DFT results

| crystal | symmetry | system | method | mean distance from S to 3 Zn neighbours (for the defect's S) [Å] |
|---|---|---|---|---|
| wurtzite ZnO | P63mc | S on O's site next to a vacancy of Zn, charge -2, Cs symmetry | PBEsol at r²SCAN's lattice | 2.242 |